DFT results

GaGeSbSe (space group P3m1, #156)
functional: PET-OMAD-S+D3(BJ) (machine-learned potential)
remark: doubtful: it relaxed to a cell whose proportions differ from the given one's by over 8%
lowest optical phonon at the zone centre (negative if imaginary): 46.95 cm⁻¹

C4NbSi2W (space group P3m1, #156)
functional: PET-OMat-S (machine-learned potential)
lowest optical phonon at the zone centre (negative if imaginary): 79.01 cm⁻¹

GaLiPtZr (space group F-43m, #216)
functional: GGA-PBEsol
lowest optical phonon at the zone centre (negative if imaginary): 156.9 cm⁻¹

Au2Cu3 (space group Immm, #71)
functional: MACE-MPA-0 (machine-learned potential)
lowest optical phonon at the zone centre (negative if imaginary): 55.78 cm⁻¹

Y2ScCu3 (space group P4/mmm)
functional: GGA-PBEsol
lowest optical phonon at the zone centre (negative if imaginary): 77.32 cm⁻¹

ordered Hf0.5Zr0.5Ga (space group I41md, #109)
functional: r²SCAN
lowest optical phonon at the zone centre (negative if imaginary): 64.89 cm⁻¹

Cu4MgP2 (space group P42/mnm, #136)
functional: GGA-PBEsol
lowest optical phonon at the zone centre (negative if imaginary): 82.60 cm⁻¹

Ge3MoPt2 (space group Pmc21, #26)
functional: GGA-PBEsol
lowest optical phonon at the zone centre (negative if imaginary): 68.90 cm⁻¹

HfMgPdZr (space group P4mm, #99)
functional: PET-OMAD-S (machine-learned potential)
lowest optical phonon at the zone centre (negative if imaginary): 118.2 cm⁻¹

In2La6N (space group Fm-3m, #225)
functional: GGA-PBEsol
lowest optical phonon at the zone centre (negative if imaginary): 25.32 cm⁻¹

HfMgNiZn (space group F-43m, #216)
functional: PET-OMat-S (machine-learned potential)
lowest optical phonon at the zone centre (negative if imaginary): 115.7 cm⁻¹

Ga6Hf10N (space group P-31m, #162)
functional: GGA-PBEsol
lowest optical phonon at the zone centre (negative if imaginary): 34.90 cm⁻¹

MgPt2Ti2 (space group P4/mbm, #127)
functional: GGA-PBEsol
lowest optical phonon at the zone centre (negative if imaginary): 69.94 cm⁻¹

F6TiY (space group Fm-3m, #225)
functional: SevenNet-0 (machine-learned potential)
lowest optical phonon at the zone centre (negative if imaginary): -25.16 cm⁻¹

Ag3Cu2 (space group I4/mmm, #139)
functional: GGA-PBEsol
lowest optical phonon at the zone centre (negative if imaginary): 81.78 cm⁻¹

ordered CoGa0.75Al0.25 (space group P4/mmm, #123)
functional: SevenNet-0 (machine-learned potential)
lowest optical phonon at the zone centre (negative if imaginary): 91.85 cm⁻¹

CuGa2Sc2 (space group C2/m, #12)
functional: GGA-PBEsol
lowest optical phonon at the zone centre (negative if imaginary): 84.28 cm⁻¹

Cd3Se2Te3Zn2 (space group R3m, #160)
functional: MACE-MPA-0 (machine-learned potential)
lowest optical phonon at the zone centre (negative if imaginary): 22.51 cm⁻¹

NiAl12 (space group Im-3)
functional: EAM (force field)
lowest optical phonon at the zone centre (negative if imaginary): 120.3 cm⁻¹

Al4Cr2Zr (space group I4/mmm, #139)
functional: SevenNet-l3i5 (machine-learned potential)
lowest optical phonon at the zone centre (negative if imaginary): 118.3 cm⁻¹

CdHgOSe (space group Pca21, #29)
functional: GGA-PBEsol
lowest optical phonon at the zone centre (negative if imaginary): 21.36 cm⁻¹

Cs2NH5 (space group Cm)
functional: PET-MAD-S 1.6+D3(BJ) (machine-learned potential)
lowest optical phonon at the zone centre (negative if imaginary): 41.41 cm⁻¹

Ag2AuPt (space group P-6m2, #187)
functional: GGA-PBEsol
lowest optical phonon at the zone centre (negative if imaginary): 36.24 cm⁻¹

Y2TeS (space group P63/mmc)
functional: PET-MAD-S 1.6 (machine-learned potential)
lowest optical phonon at the zone centre (negative if imaginary): 74.13 cm⁻¹